AlI3 adsorbed on θ-CuAl2(101) (Al/Cu-terminated)
functional: detailed balance with unit sticking on optB88-vdW//rev-vdW-DF2
remark: the same calculation in rev-vdW-DF2 missed its lab check on binding energies
log10 k_des(200 °C) in s⁻¹: -3.4
log10 k_des(300 °C) in s⁻¹: 0.1
log10 k_des(400 °C) in s⁻¹: 2.5

Hf(CH3)2Cp2 adsorbed on Si-terminated HfSi(210) (axes b < c < a)
functional: detailed balance with unit sticking on optB88-vdW//rev-vdW-DF2
remark: the same calculation in rev-vdW-DF2 missed its lab check on binding energies
log10 k_des(200 °C) in s⁻¹: 4.2
log10 k_des(300 °C) in s⁻¹: 6.5
log10 k_des(400 °C) in s⁻¹: 8.2

C2H2* on TiSi2(131) (C54 phase, Si/Ti termination, cell with a < b < c)
functional: detailed balance with unit sticking on r2SCAN+rVV10//rev-vdW-DF2
remark: the same calculation in rev-vdW-DF2 missed its lab check on binding energies
log10 k_des(200 °C) in s⁻¹: -15.1
log10 k_des(300 °C) in s⁻¹: -9.5
log10 k_des(400 °C) in s⁻¹: -5.5

SiBrI3 adsorbed on Si-terminated Mo5Si3(110)
functional: detailed balance with unit sticking on optB88-vdW//rev-vdW-DF2
remark: the same calculation in rev-vdW-DF2 missed its lab check on binding energies
log10 k_des(200 °C) in s⁻¹: -8.7
log10 k_des(300 °C) in s⁻¹: -4.2
log10 k_des(400 °C) in s⁻¹: -1.0

Al(Me-amd)Cl2 adsorbed on Ni2Al3(10-11) with Al termination, Me-amd: N,N'-dimethylacetamidinate
functional: detailed balance with unit sticking on optB88-vdW//rev-vdW-DF2
remark: the same calculation in rev-vdW-DF2 missed its lab check on binding energies
log10 k_des(200 °C) in s⁻¹: -8.3
log10 k_des(300 °C) in s⁻¹: -3.0
log10 k_des(400 °C) in s⁻¹: 0.6

Al(N(CH3)2)I2 adsorbed on Al/Cu-terminated η2-CuAl(001) (axes b < c < a)
functional: detailed balance with unit sticking on r2SCAN+rVV10//rev-vdW-DF2
remark: the same calculation in rev-vdW-DF2 missed its lab check on binding energies
log10 k_des(200 °C) in s⁻¹: -12.1
log10 k_des(300 °C) in s⁻¹: -6.8
log10 k_des(400 °C) in s⁻¹: -3.0

SiH2I2* on Si/Ti-terminated Ti5Si3(0001)
functional: detailed balance with unit sticking on RPBE//rev-vdW-DF2
remark: the same calculation in rev-vdW-DF2 missed its lab check on binding energies; the program warned about an electronic state; an adsorbate has partly split; some starts fell apart, so it may be short-lived
log10 k_des(200 °C) in s⁻¹: -2.0
log10 k_des(300 °C) in s⁻¹: 1.2
log10 k_des(400 °C) in s⁻¹: 3.5

AlCpCl2 adsorbed on Al-terminated NiAl(100)
functional: detailed balance with unit sticking on optB88-vdW//rev-vdW-DF2
remark: the same calculation in rev-vdW-DF2 missed its lab check on binding energies; an adsorbate's ring lies on the surface, and has nearly left its metal; some starts fell apart, so it may be short-lived
log10 k_des(200 °C) in s⁻¹: -17.2
log10 k_des(300 °C) in s⁻¹: -10.8
log10 k_des(400 °C) in s⁻¹: -6.4

adsorbed SiF3CH3 on Ni–Si-terminated NiSi(010) (lattice constants ordered b < a < c)
functional: detailed balance with unit sticking on r2SCAN+rVV10//rev-vdW-DF2
remark: the same calculation in rev-vdW-DF2 missed its lab check on binding energies
log10 k_des(200 °C) in s⁻¹: 12.3
log10 k_des(300 °C) in s⁻¹: 12.8
log10 k_des(400 °C) in s⁻¹: 13.0

CH3I adsorbed on Al-terminated D023-ZrAl3(110)
functional: detailed balance with unit sticking on r2SCAN+rVV10//rev-vdW-DF2
remark: the same calculation in rev-vdW-DF2 missed its lab check on binding energies
log10 k_des(200 °C) in s⁻¹: 9.9
log10 k_des(300 °C) in s⁻¹: 10.7
log10 k_des(400 °C) in s⁻¹: 11.2

CF4_ads on iridium (100)
functional: detailed balance with unit sticking on r2SCAN+rVV10//rev-vdW-DF2
remark: the same calculation in rev-vdW-DF2 missed its lab check on binding energies
log10 k_des(200 °C) in s⁻¹: 12.5
log10 k_des(300 °C) in s⁻¹: 12.7
log10 k_des(400 °C) in s⁻¹: 12.9

cyclo-CH2CH2CH2CHCH adsorbed on Rh(100)
functional: detailed balance with unit sticking on optB88-vdW//rev-vdW-DF2
remark: the same calculation in rev-vdW-DF2 missed its lab check on binding energies
log10 k_des(200 °C) in s⁻¹: 1.3
log10 k_des(300 °C) in s⁻¹: 4.1
log10 k_des(400 °C) in s⁻¹: 6.0

Al(Me-amd)(C2H5)2 on CoAl(110) terminated by both Al and Co, Me-amd: N,N'-dimethylacetamidinate
functional: detailed balance with unit sticking on optB88-vdW//rev-vdW-DF2
remark: the same calculation in rev-vdW-DF2 missed its lab check on binding energies
log10 k_des(200 °C) in s⁻¹: 0.8

Al(N(CH3)2)2(CH3) adsorbed on Al-terminated Al3Ti(110)
functional: detailed balance with unit sticking on r2SCAN+rVV10//rev-vdW-DF2
remark: the same calculation in rev-vdW-DF2 missed its lab check on binding energies
log10 k_des(400 °C) in s⁻¹: -0.2

CpH adsorbed on Al/Ru-terminated RuAl(110)
functional: detailed balance with unit sticking on r2SCAN+rVV10//rev-vdW-DF2
remark: the same calculation in rev-vdW-DF2 missed its lab check on binding energies; the slab's lower magnetic state isn't used
log10 k_des(200 °C) in s⁻¹: -5.6
log10 k_des(300 °C) in s⁻¹: -1.5
log10 k_des(400 °C) in s⁻¹: 1.3

Mo(N(CH3)2)4 adsorbed on Si-terminated tetragonal MoSi2(112)
functional: detailed balance with unit sticking on r2SCAN+rVV10//rev-vdW-DF2
remark: the same calculation in rev-vdW-DF2 missed its lab check on binding energies; some starts fell apart, so it may be short-lived
log10 k_des(200 °C) in s⁻¹: -11.5
log10 k_des(300 °C) in s⁻¹: -5.5
log10 k_des(400 °C) in s⁻¹: -1.3